DFT results

Compound, System, Functional, Remark, "O 1s CLS in the initial-state approximation, relative to the substrate peak [eV]"
"hydroxylated α-cristobalite SiO2(101) (single silanols, 4.9 OH/nm²)", "O atom (in CH5O3Si; bonded to 2 O) of the adsorbed product of the step O-SiH2Me* + O3 → O-SiHMe(OOOH)* (earlier: SiH3Me binds at O-H and loses H as H2), adsorbed at a surface density of 0.61 × 10¹⁴ per cm²", r²SCAN ΔSCF on r²SCAN+rVV10 geometries, "its lab check passed, but had no case like this; the product may have lower forms", 3.02